First-principles data

CdZn<sub>3</sub>STe<sub>3</sub> [Pm, monoclinic], neutral Cd vacancy (next to 1 S and 3 Te), relative to the pure elements, supercell of 32 atoms by r2SCAN+D3(BJ) -> defect formation energy 2.59 eV
HfPd9Sn2 [P4/mmm], neutral Pd vacancy (site 3 of 4), 24-atom cell, from the pure elements by PBEsol -> defect formation energy 1.51 eV
TiHg<sub>2</sub>Cd [P4/mmm, tetragonal], neutral Ti antisite on the Hg site, relative to the pure elements, supercell of 32 atoms by SOGGA (remark: doubtful: it includes the strain energy of another functional's geometry) -> defect formation energy 0.37 eV
Au<sub>3</sub>Ag<sub>5</sub>In<sub>4</sub> [P3m1, trigonal], neutral In antisite on the Ag site (next to 12 Ag), relative to the pure elements, supercell of 48 atoms by PBEsol -> defect formation energy -0.45 eV
TiN3Cl3 [P-1], neutral Cl vacancy (site 2 of 3), 28-atom cell, from the pure elements by rVV10 -> defect formation energy 2.34 eV
Sr<sub>2</sub>MgPd<sub>4</sub>Sb<sub>3</sub> [P-4m2, tetragonal], neutral Sb vacancy (5-fold site), relative to the pure elements, supercell of 30 atoms by HSE06 (remark: doubtful: it includes the strain energy of another functional's geometry) -> defect formation energy 2.61 eV
Pd<sub>13</sub>Ag<sub>3</sub> [Amm2, orthorhombic], neutral Pd vacancy (site 3 of 7), palladium-rich, 32 atoms/cell by r2SCAN+SOC (remark: doubtful: it includes the strain energy of another functional's geometry) -> defect formation energy 1.33 eV
Co<sub>4</sub>AgSe<sub>8</sub> [I-4m2, tetragonal], neutral Se vacancy (3-fold site), relative to the pure elements, supercell of 26 atoms by r2SCAN -> defect formation energy 1.76 eV
RaSnF₆ [R3̄], neutral He interstitial (Heᵢ), 24-atom simulation cell, with respect to the elemental phases by PBEsol -> defect formation energy 0.79 eV
SrMg<sub>5</sub> [P4/mmm, tetragonal], neutral Sr vacancy, magnesium-rich, 54 atoms/cell by r2SCAN+SOC (remark: doubtful: it includes the strain energy of another functional's geometry) -> defect formation energy 1.29 eV
NbRu<sub>3</sub>Ge<sub>2</sub> [P4/mmm, tetragonal], neutral Ge vacancy, relative to the pure elements, supercell of 24 atoms by HSE06 (remark: doubtful: it includes the strain energy of another functional's geometry) -> defect formation energy 1.71 eV
HfZr<sub>3</sub>N<sub>2</sub> [Cmmm, orthorhombic], neutral N vacancy (site 1 of 3), relative to the pure elements, supercell of 24 atoms by HSE06 (remark: doubtful: it includes the strain energy of another functional's geometry) -> defect formation energy 4.22 eV
Ca4Mg3 [R-3], neutral Ca-on-Mg antisite, 28-atom cell, Ca-rich by LDA (remark: doubtful: it includes the strain energy of another functional's geometry) -> defect formation energy 0.09 eV
W<sub>4</sub>C<sub>3</sub> [R-3m, rhombohedral], neutral W interstitial, carbon-rich, 28 atoms/cell by HSE06 (remark: doubtful: it includes the strain energy of another functional's geometry) -> defect formation energy 10.18 eV
InAl<sub>3</sub>As<sub>3</sub>Sb [R3m, rhombohedral], neutral As antisite on the Sb site, relative to the pure elements, supercell of 32 atoms by optPBE-vdW -> defect formation energy -0.71 eV
Ni<sub>2</sub>CuAl<sub>3</sub> [P2<sub>1</sub>/m, monoclinic], neutral Ni vacancy (site 1 of 2), relative to the pure elements, supercell of 24 atoms by r2SCAN -> defect formation energy 1.32 eV